DFT results

transition-state theory on optB88-vdW//r²SCAN+rVV10 run on hydroxylated m-ZrO2(-111) with 4.5 × 10¹⁴ bridging OH/cm², dicarbonyl(methylcyclopentadienyl)(nitrosyl)molybdenum adsorbed, 1.33 nm² periodic slab model (remark: not checked against measurements) finished: activation energy for molecular desorption from the Arrhenius equation at 250 °C = 0.96 eV, 150 °C rate constant for desorption as the intact molecule, as log10(k/s⁻¹) = 7.4, 250 °C rate constant for desorption as the intact molecule, as log10(k/s⁻¹) = 9.6, 350 °C rate constant for desorption as the intact molecule, as log10(k/s⁻¹) = 11.1, 450 °C rate constant for desorption as the intact molecule, as log10(k/s⁻¹) = 12.1
transition-state theory on HSE06-D3(BJ)//r²SCAN+rVV10 run on NiCl2(10-14) surface, ligand transfer Cl* + HCOOH → HCOO* + HCl, which hands HCOO to a top Ni atom (originally bonded to 5 Cl), in-plane supercell area: 1.44 nm2 (remark: r2SCAN+rVV10 missed its lab check on barriers; a lower path may exist; the products lie above the transition state) finished: log10 of the pseudo-first-order rate constant in s⁻¹ per free site, from the gas at 1 Torr and 150 °C = -2.4, log10 of the pseudo-first-order rate constant in s⁻¹ per free site, from the gas at 1 Torr and 250 °C = -1.7, log10 of the pseudo-first-order rate constant in s⁻¹ per free site, from the gas at 1 Torr and 350 °C = -1.3, log10 of the rate constant (s⁻¹) from the adsorbed state at 150 °C = -0.4, log10 of the rate constant (s⁻¹) from the adsorbed state at 250 °C = 2.1, log10 of the rate constant (s⁻¹) from the adsorbed state at 350 °C = 3.8
r2SCAN meta-GGA run on monoclinic GaInO4Zn (space group P2/m, No. 10), complex of a Hf-for-In substitution and the O vacancy (HfIn–VO), cation-ordered, In site with 6 O neighbours (mean 2.19 Å) and O site with 3 In + 1 Zn neighbours (mean 2.12 Å), moment 1 μB in charge state +2 and 0 μB in charge state +1, metastable configuration at charge +2 (remark: one charge is never the lowest (negative U); the pair isn't bound at some charges; one vibration describes it poorly; such barriers missed their lab check, and real ones can be far lower) finished: classical electron capture barrier at charge +2 from the configuration coordinate diagram = 0.05 eV
LAK + Landauer transport run on (023) twin boundary in C54 TiSi2, axes labelled so that a < b < c (remark: the same calculation in r2SCAN missed its lab check on pure metals' clean boundaries) finished: resistance–area product (RA) = 2.01 fΩ m², mean probability of electron backscattering at the interface = 54.8 %, Landauer conductance per unit cross-sectional area = 0.2721 ×10¹⁵ S/m²
scalar-relativistic LDA run on an isolated pair of neutral S and Ga atoms, lowest electronic state found, head-on collision, by centre-of-mass energy (remark: not checked against measurements) finished: classical turning point at 1 eV = 1.545 Å, classical turning point at 3 eV = 1.492 Å, classical turning point at 10 eV = 1.366 Å, classical turning point at 30 eV = 1.178 Å, classical turning point at 100 eV = 0.916 Å, classical turning point at 300 eV = 0.699 Å
HSE06 on r²SCAN+rVV10 geometries run on anatase TiO2 with 1 Be for Ti and 1 interstitial Be in 16 formula units, lowest arrangement found, stress-free, space group P1 (remark: not checked against measurements) finished: calculated energy band gap = 3.8 eV
DFT-LDA run on GaN (wurtzite, P6_3mc), film orientation (0001), biaxial strain ε = -1% (remark: not checked against measurements) finished: ε⊥(0) relative to c at fixed strain = 9.45, static dielectric constant along c at fixed strain = 10.57
HSE06 hybrid DFT run on ZrO2:Sc,Mo (6.25 and 3.12 cat%, respectively) in the monoclinic P21/c phase, fully relaxed, single Zr29Sc2MoO64 SQS (remark: not checked against measurements) finished: average high-frequency dielectric constant ε∞ = 4.57
r²SCAN+rVV10 run on β-Si3N4(0001) with 6.0 NH2 and 6.0 NH per nm², band of the N-H stretch of weakly hydrogen-bonded NH bonded to two Si (mixed with the antisymmetric N-H stretch of NH2 bonded to Hf and Si; one mode per cell) at the reacting site after the step N-H* + Hf(NMe2)4 → N-Hf(NMe2)3* + HNMe2, 1.5 nm² cell (remark: such values missed their lab check in r2SCAN+rVV10; the product may have lower forms) finished: ω_harm = 3520 cm⁻¹, harmonic frequency with H replaced by D = 2573 cm⁻¹
ωB97M(2)//PBE0-D3(BJ) run on gas-phase reaction Si(iBu)(NMe2)3 → Si(NMe2)3 + iBu finished: bond strength as the dissociation enthalpy at T = 298 K = 378.7 kJ/mol
a mean-field microkinetic model on rev-vdW-DF2 (worse than guessing on published processes) run on thermal ALD growth of molybdenum on the Mo(110) surface from sequential pulses of Mo((CH3)3CN)2(N(CH3)2)2 and then N2H4, doses: 10 Pa for 2 s then 100 Pa for 10 s, with 5 s purges (remark: this model missed its lab check; the model has no sink for the precursor's carbon, so any that stays limits growth; saturation is unsure, as dense layers rebuild the surface; no growth of Mo, with solid C favoured; that may be false, as this functional puts deposition too far uphill) finished: net Mo growth per cycle at 300 °C = 0.00 atoms/nm²
r²SCAN+rVV10 run on pristine W(110), reaction [C5HF6O2]* + Mo(CO)6 → [C5HF6O2]Mo(CO)5* + CO at a full inhibitor layer of hexafluoroacetylacetone (enol) (bound by Hhfac → C5HO2F6* + ½ H2; 2.0 per nm²), 1.48 nm² periodic slab model (remark: not checked against measurements; other bonds change too) finished: reaction energy from the separated reactants to the separated products = -0.94 eV
r²SCAN + T-matrix and Boltzmann transport run on zinc-blende CSi, Ca-for-Si substitution (CaSi), q = +1, 3 unpaired spins, without phonon-carrier scattering (remark: this method missed its lab check on dopants that give free carriers; the defect's scattering is probably a little low; leaves out scattering by the defect's spin or reorientation; may not be converged in the phonon mesh; rough, as it's largely extrapolated to long waves) finished: lattice thermal conductivity at room temperature for a defect concentration of 1 × 10²¹ cm⁻³ = 43.1 W m⁻¹ K⁻¹
PBEsol (partly with r²SCAN force constants) + T-matrix and Boltzmann transport run on zinc-blende GaAs (space group F-43m), interstitial B, charge +1, no free-carrier scattering, 1e20 defects/cm³, 300 K, relaxation-time approximation (remark: the same calculation in r2SCAN missed its lab check on dopants that give free carriers; the defect's scattering is probably a little low; from a small supercell, whose images affect the defect strongly) finished: vibrational frequency below which modes carry 50% of the phonon heat flux = 1.1 THz, mean free path below which phonons carry 50% of the heat = 350 nm
ωB97M-V/SMD//B3LYP-D4 with no outer waters run on water-solvated [Ru(NH3)(OH)4(H2O)] complex, S = 1 state in an octahedral environment finished: HOMO energy level (E_HOMO) = -9.570 eV, ε_LUMO (orbital may be diffuse) = -0.632 eV, gas-to-solution transfer energy (continuum solvent model) = -167.1 kJ/mol, electric dipole moment = 8.67 D
PBEsol (partly with r²SCAN force constants) + T-matrix and Boltzmann transport run on zinc-blende GaP (space group F-43m), Ge on Ga's site, charge +1, no free-carrier scattering, 1e20 defects/cm³ (remark: the same calculation in r2SCAN missed its lab check on dopants that give free carriers; the defect's scattering is probably a little low) finished: mean phonon-defect scattering rate at 0.5 THz (force-constant perturbation only) = 0.00065 ns⁻¹, mean phonon-defect scattering rate at 1 THz (force-constant perturbation only) = 0.011 ns⁻¹, mean phonon-defect scattering rate at 1.5 THz (force-constant perturbation only) = 0.067 ns⁻¹, mean phonon-defect scattering rate at 2 THz (force-constant perturbation only) = 0.56 ns⁻¹, mean phonon-defect scattering rate at 3 THz (force-constant perturbation only) = 12 ns⁻¹
HISS run on a-Al2O3/a-In3GaZn2O8 interface with a nearby oxygen vacancy, 4.2 Å deep in the a-Al2O3 layer measured from interface 1, bonded to 3 Al (remark: one site in one model; not converged with the cell's size; a lower structure may be missing; the same calculation in HSE06 missed its lab check) finished: effective correlation energy U (negative for negative-U behavior), charge state +1 = -0.26 eV
HSE06 on r²SCAN geometries run on amorphous 2:1:2 indium-gallium-zinc oxide, O atom (bonded to 1 In and 3 Zn; 3.57 Å from the defect) at interstitial H (charge -1; as H on metal; nearest metals Zn at 1.8 Å, In at 1.8 Å, Zn at 3.0 Å, Ga at 3.0 Å and In at 3.0 Å) (remark: such values missed their lab check; a learned potential made the glass; usually not the lowest form at this charge; includes a lasting rearrangement of the glass) finished: ¹⁷O quadrupole coupling C_Q (eQV_zz/h) = -2.23 MHz
ωB97M-V without VV10//ωB97X-D3(BJ) run on gaseous ZrO(OH)2, name: dihydroxooxozirconium finished: μ = 2.64 D
ωB97M-V//ωB97X-D3(BJ) run on gas-phase dissociative electron attachment e⁻ + nBuNH2 → NH2CH2CH2⁻ + C2H5, parent molecule: butylamine (remark: not checked against measurements) finished: 0 K thermochemical limit for the reaction = 3.47 eV
r2SCAN meta-GGA run on amorphous Ga-Zn oxide (Ga:Zn = 2:1), H atom (of a hydroxyl; nearest O at 1.001 and 1.59 Å; its O has Ga at 1.86 Å (which has 4 O), Zn at 1.93 Å (4 O)) at interstitial H (charge +1; as a hydroxyl; nearest metals Zn at 2.3 Å, Ga at 2.4 Å, Zn at 2.6 Å, Zn at 2.8 Å and Ga at 3.1 Å) (remark: such values missed their lab check, which had only other elements; a learned potential made the glass) finished: NQCC C_Q for ²H = 0.186 MHz, quadrupole asymmetry parameter η = 0.12
rev-vdW-DF2 run on AlF/γ-TiAl(110) (Al-terminated), periodic surface cell of 1.37 square nanometres finished: eΦ at an adsorbate coverage of 9.5 per nm² = 4.28 eV, mean Bader partial charge summed over each adsorbate, at 9.5 adsorbates per square nanometer = -0.16 e
r²SCAN + T-matrix and Boltzmann transport run on wurtzite ZnO (space group P63mc), In on Zn's site, charge +1, no free-carrier scattering, 1e20 defects/cm³ (remark: this method missed its lab check on dopants that give free carriers) finished: average phonon-defect scattering rate at 1.5 THz due to the mass difference only = 0.78 ns⁻¹, average phonon-defect scattering rate at 2 THz due to the mass difference only = 4.0 ns⁻¹, average phonon-defect scattering rate at 3 THz due to the mass difference only = 21 ns⁻¹, average phonon-defect scattering rate at 4 THz due to the mass difference only = 15 ns⁻¹
rev-vdW-DF2 run on atomic Cl on Co(0001)-(1×1)-H (H in fcc hollows), at an adsorbate coverage of 1.19 per square nanometre finished: d_min(Cl_ads-Co_surf) = 2.38 Å
transition-state theory on r²SCAN+rVV10 run on clean Si(001)-2x1, reaction SiH3CH3(g) → SiH2CH3* + H* (dissociative adsorption) at neighbouring atoms of two dimers in one row (bare Si and bare Si), 2.36 nm² simulation cell (remark: this method missed its lab check on barriers; a state with two lone dangling bonds may have a lower, spin-polarized form) finished: lg(r/s⁻¹) per free surface site, gas → TS, 1 Torr, 400 °C = 2.4, lg(r/s⁻¹) per free surface site, gas → TS, 1 Torr, 600 °C = 2.3, lg(r/s⁻¹) per free surface site, gas → TS, 1 Torr, 800 °C = 2.4, lg(r/s⁻¹) per free surface site, gas → TS, 1 Torr, 1000 °C = 2.4, log10 of the rate constant in s⁻¹ from the adsorbed state at 400 °C = 8.9, log10 of the rate constant in s⁻¹ from the adsorbed state at 600 °C = 9.7
r²SCAN-D4//PBE0-D3(BJ) run on gas-phase reaction Al(MeCp)Cl2 → AlHCl2 + cyclo[C(CH2)CHCHCHCH] (remark: the same calculation in ωB97M-V missed its lab check on main-group barriers; the saddle lies below the separated products; a bond opens before this saddle, over an unknown barrier) finished: ΔH‡(298 K), single step = 193.2 kJ/mol
scalar-relativistic PBE0 run on P–Ru pair (neutral atoms, isolated), head-on impact, CM-frame energies, lowest electronic state obtained (remark: not checked against measurements) finished: classical turning point at 1000 eV = 0.534 Å, classical turning point at 3000 eV = 0.364 Å
r2SCAN meta-GGA run on α-quartz O2Si (space group P3221, No. 154), Pb-for-Si substitution (PbSi), total magnetic moment 1 μB for q = -1 and 0 μB for q = -2 (remark: one vibration describes it poorly; such values missed their lab check) finished: Huang–Rhys factor for lattice relaxation after the charge-state change -2 → -1, evaluated in charge state -1 = 86, accepting-mode phonon energy ħΩ for charge state -1, along the -1/-2 configuration coordinate = 17 meV, Huang–Rhys factor for lattice relaxation after the charge-state change -1 → -2, evaluated in charge state -2 = 41, accepting-mode phonon energy ħΩ for charge state -2, along the -1/-2 configuration coordinate = 33 meV, emission bandwidth at 0 K for hole capture by a center of charge -2 = 0.51 eV
r²SCAN ΔSCF on r²SCAN+rVV10 geometries run on amorphous HfO2 with a surface OH density of 6.7 nm⁻², Sn atom (in C8H25N4Sn; bonded to 4 N, and to 2 O of the surface) of reacted Sn(NMe2)4 (turned into C8H25N4Sn (with H from the slab, on Hf and O)), surface concentration Γ = 0.84 nm⁻² (remark: its lab check passed, but had no case like this; one small patch, and a learned potential made the glass; its calibration, in a metal, may not carry over; other products may be lower) finished: Sn 3d5/2 XPS peak position on a binding-energy scale zeroed at the adsorbate-free surface's vacuum level and calibrated with one measured line = 491.13 eV
TASK on r²SCAN geometries run on hydrogen-doped SnO2 (space group P42/mnm) with 2.08% of the oxygen substituted (1.1×10²¹ dopant atoms/cm³), periodically doped with neutral impurities, r2SCAN cell parameters from before doping, excluding SOC (remark: the same calculation in HSE06 missed its lab check; the Fermi level is uncertain) finished: Fermi level relative to the valence band maximum = 3.707 eV, optical band gap widening = 1.249 eV
B2GP-PLYP-D3(BJ)//ωB97X-D3(BJ) run on gas-phase dissociative electron attachment e⁻ + Al(vinyl) → Al⁻ + C2H3 (remark: not checked against measurements) finished: 0 K thermochemical limit for the reaction = 3.10 eV
RPBE on r²SCAN geometries run on cubic AlRu (space group Pm-3m, No. 221), substitutional Zr on the Al site at the [001](110) unstable stacking fault (remark: not checked against measurements; the reference site may not be converged; the straight path's top, though a path that relaxes sideways is lower) finished: E_seg at the site nearest the fault plane, negative for binding = 0.190 eV, minimum segregation energy among sites near the fault, negative if attractive = -0.004 eV